First-principles data

Calculations on an O atom (bonded to 4 In; 2.68 Å from the defect) at an O vacancy holding one H (charge -1; as H on metal; the missing O was bonded to 1 In and 2 Zn; nearest metals Zn at 1.8 Å, Zn at 2.0 Å, In at 2.2 Å, In at 3.2 Å and Zn at 3.3 Å) in amorphous InZnO_x (In/Zn = 1/2) with r²SCAN (remark: not checked against measurements; a learned potential made the glass; it may ionize in a larger cell; metals trap two of the electrons, and in HSE06 such forms are almost never as stable as charge +1; without the cell's charged background, about 0.2 eV higher per unit of positive charge; with the core hole its sign may differ) yield an initial-state chemical shift of the O 1s binding energy from its mean in the defect-free film of -0.17 eV and an initial-state oxygen 1s core-electron binding energy minus that of the same atom without the defect of -0.23 eV.
Calculations on an O atom (bonded to 2 In and 1 Zn; 2.69 Å from the defect) at an O vacancy (charge +2; the missing O was bonded to 1 In, 1 Ga and 2 Zn; nearest metals Ga at 2.0 Å, Zn at 2.1 Å, Zn at 2.6 Å, In at 2.7 Å and Zn at 3.2 Å) in amorphous oxide with a metal composition of In:Ga:Zn = 1:1:4 with r²SCAN (remark: not checked against measurements; a learned potential made the glass; includes a lasting rearrangement of the glass; without the cell's charged background, about 0.2 eV higher per unit of positive charge; with the core hole its sign may differ) yield an initial-state chemical shift of the O 1s binding energy from its mean in the defect-free film of -0.31 eV and an initial-state oxygen 1s core-electron binding energy minus that of the same atom without the defect of 0.42 eV.
Calculations on an O atom (bonded to 1 In and 3 Zn; 2.53 Å from the defect) at an O vacancy (charge +2; the missing O was bonded to 2 In, 1 Ga and 1 Zn; nearest metals In at 2.3 Å, Zn at 2.4 Å, In at 2.5 Å, Ga at 2.8 Å and Zn at 3.3 Å) in InGaZnO4 in the amorphous state with r²SCAN (remark: not checked against measurements; a learned potential made the glass; without the cell's charged background, about 0.2 eV higher per unit of positive charge; with the core hole its sign may differ) yield an initial-state chemical shift of the O 1s binding energy from its mean in the defect-free film of 0.57 eV and an initial-state oxygen 1s core-electron binding energy minus that of the same atom without the defect of 0.63 eV.
With r²SCAN, we obtain for an O atom (bonded to 1 In, 1 Ga and 2 Zn; 3.05 Å from the defect) at interstitial H (charge -1; as a hydroxyl; nearest metals Zn at 2.4 Å, Zn at 2.5 Å, In at 2.6 Å, In at 2.6 Å and In at 2.7 Å) in amorphous oxide with a metal composition of In:Ga:Zn = 2:1:3 (remark: not checked against measurements; a learned potential made the glass; metals trap two of the electrons, and in HSE06 such forms are almost never as stable as charge +1; includes a lasting rearrangement of the glass; without the cell's charged background, about 0.2 eV higher per unit of positive charge; with the core hole its sign may differ) an initial-state chemical shift of the O 1s binding energy from its mean in the defect-free film of 0.59 eV and an initial-state oxygen 1s core-electron binding energy minus that of the same atom without the defect of -0.13 eV.
With r²SCAN, we obtain for an O atom (bonded to 2 In and 1 Zn; 3.02 Å from the defect) at an O vacancy holding one H (charge -1; as H on metal; the missing O was bonded to 2 In and 1 Zn; nearest metals Ga at 1.1 Å, Zn at 1.8 Å, Zn at 2.0 Å, In at 3.3 Å and Zn at 3.4 Å) in amorphous oxide with a metal composition of In:Ga:Zn = 3:1:1 (remark: not checked against measurements; a learned potential made the glass; it may ionize in a larger cell; metals trap two of the electrons, and in HSE06 such forms are almost never as stable as charge +1; without the cell's charged background, about 0.2 eV higher per unit of positive charge; with the core hole its sign may differ) an initial-state chemical shift of the O 1s binding energy from its mean in the defect-free film of -0.61 eV and an initial-state oxygen 1s core-electron binding energy minus that of the same atom without the defect of -0.07 eV.
Calculations on an O atom (bonded to 3 In and 1 Ga; 3.72 Å from the defect) at an O vacancy holding two H (charge +2; as one H on metal and a hydroxyl; the missing O was bonded to 2 Ga and 1 Zn; nearest metals Ga at 1.7 Å, Zn at 1.9 Å, Ga at 2.5 Å, Ga at 3.1 Å and In at 3.5 Å) in amorphous oxide with a metal composition of In:Ga:Zn = 1:3:2 with r²SCAN (remark: not checked against measurements; a learned potential made the glass; without the cell's charged background, about 0.2 eV higher per unit of positive charge; with the core hole its sign may differ) yield an initial-state chemical shift of the O 1s binding energy from its mean in the defect-free film of 0.14 eV and an initial-state oxygen 1s core-electron binding energy minus that of the same atom without the defect of 0.41 eV.
Calculations on an O atom (bonded to 3 In and 1 Zn; 2.50 Å from the defect) at an O vacancy holding one H (charge +1; as H on metal; the missing O was bonded to 2 In, 1 Ga and 1 Zn; nearest metals Ga at 1.8 Å, In at 2.1 Å, Zn at 2.5 Å, In at 2.5 Å and In at 3.6 Å) in amorphous In-Ga-Zn oxide (In:Ga:Zn = 2:3:1) with r²SCAN (remark: not checked against measurements; a learned potential made the glass; without the cell's charged background, about 0.2 eV higher per unit of positive charge; with the core hole its sign may differ) yield an initial-state chemical shift of the O 1s binding energy from its mean in the defect-free film of -0.10 eV and an initial-state oxygen 1s core-electron binding energy minus that of the same atom without the defect of 0.11 eV.
With r²SCAN, we obtain for an O atom (bonded to 3 Ga; to 4 Ga without the defect; 3.83 Å from the defect) at an O vacancy holding one H (charge +1; as H on metal; the missing O was bonded to 3 Ga; nearest metals Ga at 1.7 Å, Ga at 1.9 Å, Ga at 2.1 Å, Ga at 3.3 Å and Ga at 3.4 Å) in Ga2O3 in the amorphous state (remark: not checked against measurements; a learned potential made the glass; without the cell's charged background, about 0.2 eV higher per unit of positive charge; with the core hole its sign may differ) an initial-state chemical shift of the O 1s binding energy from its mean in the defect-free film of 0.56 eV and an initial-state oxygen 1s core-electron binding energy minus that of the same atom without the defect of 0.53 eV.
Calculations on an O atom (neighbours Ga at 1.82 Å (which has 4 O), Zn at 2.07 Å (5 O), In at 2.10 Å (6 O); 2.65 Å from the defect) at interstitial H (charge -1; as H on metal; nearest metals In at 1.7 Å, In at 2.1 Å, In at 3.1 Å, Ga at 3.2 Å and Ga at 3.4 Å) in amorphous oxide with a metal composition of In:Ga:Zn = 4:1:1 with r²SCAN (remark: not checked against measurements; a learned potential made the glass; usually not the lowest form at this charge; without the cell's charged background, about 0.2 eV higher per unit of positive charge; with the core hole its sign may differ) yield an initial-state chemical shift of the O 1s binding energy from its mean in the defect-free film of -0.28 eV and an initial-state oxygen 1s core-electron binding energy minus that of the same atom without the defect of -0.46 eV.
With r²SCAN, we obtain for an O atom (bonded to 2 In and 2 Ga; 3.11 Å from the defect) at an O vacancy (charge 0; the missing O was bonded to 3 Ga; nearest metals Ga at 1.6 Å, Ga at 1.6 Å, Ga at 2.4 Å, Ga at 3.2 Å and Zn at 3.4 Å) in amorphous oxide with a metal composition of In:Ga:Zn = 1:2:1 (remark: not checked against measurements; a learned potential made the glass; with the core hole its sign may differ) an initial-state chemical shift of the O 1s binding energy from its mean in the defect-free film of 0.40 eV and an initial-state oxygen 1s core-electron binding energy minus that of the same atom without the defect of 0.12 eV.
With r²SCAN, we obtain for an O atom (bonded to 4 Zn; 2.83 Å from the defect) at an O vacancy holding two H (charge 0; as two H on metals; the missing O was bonded to 1 In, 1 Ga and 2 Zn; nearest metals Ga at 1.8 Å, Zn at 1.8 Å, Zn at 2.5 Å, In at 2.9 Å and Zn at 3.5 Å) in amorphous oxide with a metal composition of In:Ga:Zn = 1:3:6 (remark: not checked against measurements; a learned potential made the glass; includes a lasting rearrangement of the glass; with the core hole its sign may differ) an initial-state chemical shift of the O 1s binding energy from its mean in the defect-free film of 0.09 eV and an initial-state oxygen 1s core-electron binding energy minus that of the same atom without the defect of 0.12 eV.
With r²SCAN, we obtain for an O atom (bonded to 1 In and 3 Zn; 2.66 Å from the defect) at an O vacancy (charge +2; the missing O was bonded to 1 In and 3 Zn; nearest metals Zn at 1.7 Å, In at 2.0 Å, Zn at 2.6 Å, Zn at 3.1 Å and Zn at 3.2 Å) in amorphous InZnO_x (In/Zn = 1/3) (remark: not checked against measurements; a learned potential made the glass; without the cell's charged background, about 0.2 eV higher per unit of positive charge; with the core hole its sign may differ) an initial-state chemical shift of the O 1s binding energy from its mean in the defect-free film of 0.41 eV and an initial-state oxygen 1s core-electron binding energy minus that of the same atom without the defect of 0.21 eV.
Calculations on an O atom (of a hydroxyl; neighbours Ga at 2.03 Å (which has 6 O), In at 2.29 Å (6 O), In at 2.32 Å (4 O); H at 0.966 Å; 0.97 Å from the defect) at interstitial H (charge -1; as a hydroxyl; nearest metals In at 2.6 Å, Ga at 2.6 Å, In at 2.8 Å, In at 2.8 Å and In at 3.1 Å) in amorphous InGaO_x (In/Ga = 3/1) with r²SCAN (remark: not checked against measurements; a learned potential made the glass; it may ionize in a larger cell; metals trap two of the electrons, and in HSE06 such forms are almost never as stable as charge +1; includes a lasting rearrangement of the glass; without the cell's charged background, about 0.2 eV higher per unit of positive charge; with the core hole its sign may differ) yield an initial-state chemical shift of the O 1s binding energy from its mean in the defect-free film of 0.50 eV and an initial-state oxygen 1s core-electron binding energy minus that of the same atom without the defect of 0.43 eV.
With r²SCAN, we obtain for an O atom (bonded to 2 In and 2 Zn; 3.82 Å from the defect) at interstitial H (charge -1; as H on metal; nearest metals Zn at 1.7 Å, Zn at 1.8 Å, In at 2.8 Å, Zn at 2.9 Å and Zn at 3.1 Å) in amorphous InZnO_x (In/Zn = 1/1) (remark: not checked against measurements; a learned potential made the glass; usually not the lowest form at this charge; without the cell's charged background, about 0.2 eV higher per unit of positive charge; with the core hole its sign may differ) an initial-state chemical shift of the O 1s binding energy from its mean in the defect-free film of -0.59 eV and an initial-state oxygen 1s core-electron binding energy minus that of the same atom without the defect of -0.16 eV.
With r²SCAN, we obtain for an O atom (bonded to 1 In and 3 Zn; 3.71 Å from the defect) at an O vacancy (charge +2; the missing O was bonded to 1 In and 3 Zn; nearest metals In at 2.1 Å, Zn at 2.3 Å, Zn at 2.5 Å, Zn at 2.8 Å and Ga at 3.4 Å) in amorphous oxide with a metal composition of In:Ga:Zn = 1:1:2 (remark: not checked against measurements; a learned potential made the glass; without the cell's charged background, about 0.2 eV higher per unit of positive charge; with the core hole its sign may differ) an initial-state chemical shift of the O 1s binding energy from its mean in the defect-free film of 0.14 eV and an initial-state oxygen 1s core-electron binding energy minus that of the same atom without the defect of 0.12 eV.
Calculations on an O atom (bonded to 1 Ga and 3 Zn; 2.85 Å from the defect) at an O vacancy holding two H (charge 0; as two H on metals; the missing O was bonded to 2 Ga and 2 Zn; nearest metals Zn at 1.8 Å, Ga at 2.0 Å, Ga at 2.1 Å, Zn at 2.3 Å and Ga at 3.3 Å) in amorphous GaZnO_x (Ga/Zn = 5/1) with r²SCAN (remark: not checked against measurements; a learned potential made the glass; with the core hole its sign may differ) yield an initial-state chemical shift of the O 1s binding energy from its mean in the defect-free film of -0.34 eV and an initial-state oxygen 1s core-electron binding energy minus that of the same atom without the defect of 0.11 eV.
Calculations on an O atom (bonded to 3 Ga; 2.69 Å from the defect) at an O vacancy (charge 0; the missing O was bonded to 3 Ga; nearest metals Ga at 1.5 Å, Ga at 1.8 Å, Ga at 2.1 Å, Ga at 3.2 Å and Ga at 3.5 Å) in amorphous In-Ga oxide (In:Ga = 1:5) with r²SCAN (remark: not checked against measurements; a learned potential made the glass; with the core hole its sign may differ) yield an initial-state chemical shift of the O 1s binding energy from its mean in the defect-free film of -0.10 eV and an initial-state oxygen 1s core-electron binding energy minus that of the same atom without the defect of -0.15 eV.
Calculations on an O atom (bonded to 3 In; 2.52 Å from the defect) at interstitial H (charge -1; as H on metal; nearest metals In at 1.9 Å, In at 2.0 Å, In at 2.8 Å, In at 2.8 Å and In at 3.1 Å) in In2O3 in the amorphous state with r²SCAN (remark: not checked against measurements; a learned potential made the glass; usually not the lowest form at this charge; includes a lasting rearrangement of the glass; without the cell's charged background, about 0.2 eV higher per unit of positive charge; with the core hole its sign may differ) yield an initial-state chemical shift of the O 1s binding energy from its mean in the defect-free film of -0.10 eV and an initial-state oxygen 1s core-electron binding energy minus that of the same atom without the defect of -0.14 eV.
With r²SCAN, we obtain for an O atom (bonded to 3 In and 1 Ga; 2.50 Å from the defect) at interstitial H (charge +1; as a hydroxyl; nearest metals In at 2.6 Å, In at 2.8 Å, Ga at 2.8 Å, In at 2.9 Å and Ga at 3.1 Å) in amorphous oxide with a metal composition of In:Ga:Zn = 2:1:1 (remark: not checked against measurements; a learned potential made the glass; without the cell's charged background, about 0.2 eV higher per unit of positive charge; with the core hole its sign may differ) an initial-state chemical shift of the O 1s binding energy from its mean in the defect-free film of 0.33 eV and an initial-state oxygen 1s core-electron binding energy minus that of the same atom without the defect of 0.24 eV.
With r²SCAN, we obtain for an O atom (of a hydroxyl; neighbours In at 2.20 Å (which has 6 O), In at 2.29 Å (5 O); H at 0.982 Å; 0.98 Å from the defect) at interstitial H (charge -1; as a hydroxyl; nearest metals In at 2.5 Å, In at 2.6 Å, In at 2.6 Å, In at 2.7 Å and Zn at 3.4 Å) in amorphous oxide with a metal composition of In:Ga:Zn = 5:1:3 (remark: not checked against measurements; a learned potential made the glass; it may ionize in a larger cell; metals trap two of the electrons, and in HSE06 such forms are almost never as stable as charge +1; includes a lasting rearrangement of the glass; without the cell's charged background, about 0.2 eV higher per unit of positive charge; with the core hole its sign may differ) an initial-state chemical shift of the O 1s binding energy from its mean in the defect-free film of 0.44 eV and an initial-state oxygen 1s core-electron binding energy minus that of the same atom without the defect of 1.17 eV.
With r²SCAN, we obtain for an O atom (bonded to 2 In, 1 Ga and 1 Zn; 3.91 Å from the defect) at interstitial H (charge +1; as a hydroxyl; nearest metals In at 2.6 Å, In at 2.6 Å, In at 2.7 Å, Ga at 2.8 Å and Ga at 2.9 Å) in amorphous oxide with a metal composition of In:Ga:Zn = 3:1:2 (remark: not checked against measurements; a learned potential made the glass; without the cell's charged background, about 0.2 eV higher per unit of positive charge; with the core hole its sign may differ) an initial-state chemical shift of the O 1s binding energy from its mean in the defect-free film of 0.20 eV and an initial-state oxygen 1s core-electron binding energy minus that of the same atom without the defect of 0.43 eV.
With r²SCAN, we obtain for an O atom (bonded to 3 Ga; to 2 In and 1 Ga without the defect; 2.61 Å from the defect) at interstitial H (charge -1; as a hydroxyl; nearest metals Ga at 2.4 Å, Ga at 2.5 Å, In at 2.6 Å, Ga at 2.7 Å and In at 2.9 Å) in amorphous oxide with a metal composition of In:Ga:Zn = 1:4:1 (remark: not checked against measurements; a learned potential made the glass; metals trap two of the electrons, and in HSE06 such forms are almost never as stable as charge +1; includes a lasting rearrangement of the glass; without the cell's charged background, about 0.2 eV higher per unit of positive charge; with the core hole its sign may differ) an initial-state chemical shift of the O 1s binding energy from its mean in the defect-free film of -0.34 eV and an initial-state oxygen 1s core-electron binding energy minus that of the same atom without the defect of -0.43 eV.